rSCAN run on TiAl2 (Pmmn, #59), under biaxial strain of +1.5% in the (001) plane finished: average DOS within approximately ±0.2 eV of the Fermi level = 0.616 states/eV per atom
r2SCAN+rVV10 run on SnNS3 (R-3), -1.2% uniaxial strain along [11-20] finished: average DOS within approximately ±0.2 eV of the Fermi level = 0.224 states/eV per atom, total energy per atom referenced to zero strain = 0.182 meV/atom, uniaxial stress (tension positive) = -0.179 GPa
PBEsol run on Ir5Pd (Cmmm, #65) finished: average DOS within approximately ±0.2 eV of the Fermi level = 1.075 states/eV per atom
PBEsol run on TiNi2Si6 (P-3m1, #164), under biaxial strain of -3% in the (0001) plane finished: average DOS within approximately ±0.2 eV of the Fermi level = 0.388 states/eV per atom, total energy per atom referenced to zero strain = 26.99 meV/atom, half-trace of the in-plane stress tensor (compression negative) = -10.47 GPa
PBEsol run on CoPtPdNi5 (P4/mmm, #123), ε = +1% along [110], all other strain components zero finished: average DOS within approximately ±0.2 eV of the Fermi level = 1.423 states/eV per atom, spin polarization near the Fermi level = -69.87 %, highest spin magnetic moment among all atomic sites = 1.871 μB, total energy per atom referenced to zero strain = 1.240 meV/atom, uniaxial stress (tension positive) = 3.599 GPa
r2SCAN-L run on AgCrRh2 (P4/mmm) finished: average DOS within approximately ±0.2 eV of the Fermi level = 1.049 states/eV per atom, average vF = 3.915 10⁵ m/s
r²SCAN run on MnPtAu2 (P4/mmm) (remark: not the ground state) finished: average DOS within approximately ±0.2 eV of the Fermi level = 0.178 states/eV per atom, average vF = 8.441 10⁵ m/s, spin polarization near the Fermi level = -4.04 %, highest spin magnetic moment among all atomic sites = 4.448 μB, element-resolved orbital moment for the most magnetic element = 0.017 μB
r²SCAN run on Zr4Ti2WBi (Amm2, #38) finished: average DOS within approximately ±0.2 eV of the Fermi level = 0.768 states/eV per atom
SCAN run on ordered La2GeS0.5Se0.5 (Cmmm, #65), at p = 0.5 GPa finished: average DOS within approximately ±0.2 eV of the Fermi level = 0.240 states/eV per atom
LDA run on ZrNbSe2Te2 (P-3m1, #164) finished: average DOS within approximately ±0.2 eV of the Fermi level = 0.677 states/eV per atom
optB88-vdW run on GaB4AsSb4 (Cm), -3.6% biaxial strain in the (001) plane finished: average DOS within approximately ±0.2 eV of the Fermi level = 0.084 states/eV per atom
r²SCAN run on WMn2B4 (Immm), +3% biaxial strain in the (010) plane finished: average DOS within approximately ±0.2 eV of the Fermi level = 0.365 states/eV per atom, spin polarization near the Fermi level = -8.01 %, highest spin magnetic moment among all atomic sites = 2.523 μB
r²SCAN run on HfPdAg (I4mm), +0.5% uniaxial strain along [110] finished: average DOS within approximately ±0.2 eV of the Fermi level = 0.341 states/eV per atom, average vF = 5.686 10⁵ m/s, total energy per atom referenced to zero strain = 0.282 meV/atom, uniaxial stress (tension positive) = 1.157 GPa
PBEsol run on AgCu2Sn4 (C2/m, #12) finished: average DOS within approximately ±0.2 eV of the Fermi level = 0.364 states/eV per atom, G_Hill = 20.78 GPa, E_Hill = 57.23 GPa, VRH Poisson's ratio = 0.377, polycrystalline longitudinal elastic wave velocity vl = 3.586 km/s, shear sound speed (polycrystalline) = 1.594 km/s
BLYP run on La3YIn4 (P4/mmm, #123) finished: average DOS within approximately ±0.2 eV of the Fermi level = 0.577 states/eV per atom
PBEsol run on Nb3CoNi2Si3 (P3m1, #156), under biaxial strain of -1% in the (0001) plane (remark: doubtful: the average over energy may be far from the value at the Fermi level itself, and can even change the other way) finished: average DOS within approximately ±0.2 eV of the Fermi level = 0.517 states/eV per atom
HSE06 run on Mg3Y4Ag (P4/mmm, #123), under biaxial strain of -1% in the (110) plane finished: average DOS within approximately ±0.2 eV of the Fermi level = 0.689 states/eV per atom
PBEsol run on Pt3PdFe4 (P4mm) finished: average DOS within approximately ±0.2 eV of the Fermi level = 0.768 states/eV per atom, spin polarization near the Fermi level = -45.79 %, highest spin magnetic moment among all atomic sites = 2.874 μB, magneto-crystalline anisotropy energy per atom (positive values indicate an easy axis) = 0.981 meV/atom, magnetocrystalline anisotropy energy density (positive for an easy axis) = 11.77 MJ/m³, element-resolved orbital moment for the most magnetic element = 0.065 μB
r²SCAN run on Co2PtGa3 (P4/mmm, #123), lattice fixed to that of Ru2PtGa3 finished: average DOS within approximately ±0.2 eV of the Fermi level = 0.398 states/eV per atom, spin polarization near the Fermi level = -2.38 %, highest spin magnetic moment among all atomic sites = 1.043 μB
LDA run on Ge3TeSSe4 (P3m1, #156), lattice fixed to that of Pt3TeSSe4 (remark: doubtful: it relaxed to a cell whose proportions differ from the given one's by over 8%) finished: average DOS within approximately ±0.2 eV of the Fermi level = 0.448 states/eV per atom
r²SCAN run on HfRh4In2Si (P4/mmm), +2% biaxial strain in the (001) plane, other dimensions held finished: average DOS within approximately ±0.2 eV of the Fermi level = 0.506 states/eV per atom, total energy per atom referenced to zero strain = 15.09 meV/atom, half-trace of the in-plane stress tensor (compression negative) = 7.411 GPa
PBEsol run on AgNiCuAl (Pmmm) finished: average DOS within approximately ±0.2 eV of the Fermi level = 0.431 states/eV per atom, average vF = 5.979 10⁵ m/s
BEEF-vdW run on BaCa2Sn (Cmcm, #63), under biaxial strain of +0.8% in the (001) plane finished: average DOS within approximately ±0.2 eV of the Fermi level = 0.494 states/eV per atom
HSE06 run on L12 trinickel silicide, (110) biaxial strain, ε∥ = +2%, ε⊥ = 0 finished: average DOS within approximately ±0.2 eV of the Fermi level = 0.343 states/eV per atom, average vF = 1.872 10⁵ m/s, total energy per atom referenced to zero strain = 13.49 meV/atom, half-trace of the in-plane stress tensor (compression negative) = 9.843 GPa